C5H6(a) → C5H5(a) + H(a) on Al3Sc(111) (Al/Sc-terminated)
functional: r2SCAN+rVV10//rev-vdW-DF2
remark: the same calculation in rev-vdW-DF2 missed its lab check
activation barrier from the adsorbed reactant: 0.33 eV
energy of the transition state relative to the gas-phase reactant: -0.98 eV